Computed values

r2SCAN run on Ba5Ag6 (Cmmm) finished: energy width ΔE of the hyperbolic window = 0.00 eV, absorptive part ε_2 of the interband dielectric function averaged from 800 to 2500 nm = 25
r2SCAN run on Ni₁₀SnP₃ (P-3m1) finished: energy width ΔE of the hyperbolic window = 0.00 eV, absorptive part ε_2 of the interband dielectric function averaged from 800 to 2500 nm = 48
r2SCAN run on Sr₂MgRh₂ (P4/mbm) finished: energy width ΔE of the hyperbolic window = 0.00 eV, absorptive part ε_2 of the interband dielectric function averaged from 800 to 2500 nm = 23
r2SCAN run on CaRh₂ (P6₃/mmc) finished: energy width ΔE of the hyperbolic window = 0.00 eV, absorptive part ε_2 of the interband dielectric function averaged from 800 to 2500 nm = 46
r2SCAN run on Fe7Ir (P4/mmm) finished: energy width ΔE of the hyperbolic window = 0.00 eV, absorptive part ε_2 of the interband dielectric function averaged from 800 to 2500 nm = 37
r2SCAN run on Sm-type dysprosium finished: energy width ΔE of the hyperbolic window = 0.05 eV, absorptive part ε_2 of the interband dielectric function averaged from 800 to 2500 nm = 32
r2SCAN run on HfTi₃C₂Sb₂ (P3m1) finished: energy width ΔE of the hyperbolic window = 0.00 eV, absorptive part ε_2 of the interband dielectric function averaged from 800 to 2500 nm = 32
r2SCAN run on Sc₂FeCu (P4/mmm) finished: energy width ΔE of the hyperbolic window = 0.00 eV, absorptive part ε_2 of the interband dielectric function averaged from 800 to 2500 nm = 20
r2SCAN run on SrLaPt₈B₂ (P6/mmm) finished: energy width ΔE of the hyperbolic window = 0.00 eV, absorptive part ε_2 of the interband dielectric function averaged from 800 to 2500 nm = 39
r2SCAN run on Ir₂SnSi₂ (I4/mmm) finished: energy width ΔE of the hyperbolic window = 0.00 eV, absorptive part ε_2 of the interband dielectric function averaged from 800 to 2500 nm = 41
r2SCAN run on La₂Cu₃Zn (Fmmm) finished: energy width ΔE of the hyperbolic window = 0.00 eV, absorptive part ε_2 of the interband dielectric function averaged from 800 to 2500 nm = 48
r2SCAN run on Zr₅PtSb₃ (P6₃/mcm) finished: energy width ΔE of the hyperbolic window = 0.00 eV, absorptive part ε_2 of the interband dielectric function averaged from 800 to 2500 nm = 39
r2SCAN run on Ca₃Au₄Zn₂In₂ (P-3m1) finished: energy width ΔE of the hyperbolic window = 0.00 eV, absorptive part ε_2 of the interband dielectric function averaged from 800 to 2500 nm = 32
r2SCAN run on TaNb2W3Mo6 (Immm) finished: energy width ΔE of the hyperbolic window = 0.00 eV, absorptive part ε_2 of the interband dielectric function averaged from 800 to 2500 nm = 35
r2SCAN run on NdRh2Ge2 (I4/mmm) finished: energy width ΔE of the hyperbolic window = 0.00 eV, absorptive part ε_2 of the interband dielectric function averaged from 800 to 2500 nm = 30
r2SCAN run on BaRh₂Sn₂ (P4/nmm) finished: energy width ΔE of the hyperbolic window = 0.00 eV, absorptive part ε_2 of the interband dielectric function averaged from 800 to 2500 nm = 40
r2SCAN run on Ni₂IrPdAl₄ (R-3m) finished: energy width ΔE of the hyperbolic window = 0.00 eV, absorptive part ε_2 of the interband dielectric function averaged from 800 to 2500 nm = 41
r2SCAN run on Sc₄PtCu₂Zn (R-3m) finished: energy width ΔE of the hyperbolic window = 0.00 eV, absorptive part ε_2 of the interband dielectric function averaged from 800 to 2500 nm = 31
r2SCAN run on TaCu₂Zn₃ (P4/mmm) finished: energy width ΔE of the hyperbolic window = 0.00 eV, absorptive part ε_2 of the interband dielectric function averaged from 800 to 2500 nm = 31
r2SCAN+rVV10 run on GeIrSe4 (C2/m) finished: energy width ΔE of the hyperbolic window = 0.00 eV, absorptive part ε_2 of the interband dielectric function averaged from 800 to 2500 nm = 9.4
r2SCAN run on YMg₁₁Pd (C2/m) finished: energy width ΔE of the hyperbolic window = 0.00 eV, absorptive part ε_2 of the interband dielectric function averaged from 800 to 2500 nm = 48
r2SCAN run on Mg₂Ni₂Sn (Immm) finished: energy width ΔE of the hyperbolic window = 0.00 eV, absorptive part ε_2 of the interband dielectric function averaged from 800 to 2500 nm = 24
r2SCAN run on YAuZnGa2 (I-4m2) finished: energy width ΔE of the hyperbolic window = 0.00 eV, absorptive part ε_2 of the interband dielectric function averaged from 800 to 2500 nm = 21
r2SCAN run on SrPd2Sn (R-3m) finished: energy width ΔE of the hyperbolic window = 0.53 eV, absorptive part ε_2 of the interband dielectric function averaged from 800 to 2500 nm = 4.5